First-principles data

optB88-vdW//rev-vdW-DF2 run on atomic H adsorbed on Si-terminated CoSi2(111) precovered with 6.3 CH2CHCH2 per nm², 1.12 nm² cell (remark: the same calculation in rev-vdW-DF2 missed its lab check on clean surfaces; the surface itself rearranges; the search may have missed a lower arrangement of the layer) finished: H₂(g)-referenced formation energy = -0.13 eV, change in adsorbate binding energy from the clean surface (positive = weakened, negative = strengthened) = 0.18 eV
HISS run on substitutional F at the O site in amorphous InGaZnO₄ quenched at 3 K/ps, O site with Zn–O = 1.97 Å and In–O = 2.10, 2.27, 2.45 Å before defect formation, EF = E_CBM, chemical potentials from ½F₂ and ½O₂ (remark: a learned potential made the glass; not checked against measurements; one site in one model; includes a lasting rearrangement of the glass) finished: formation energy at charge -1 = -0.45 eV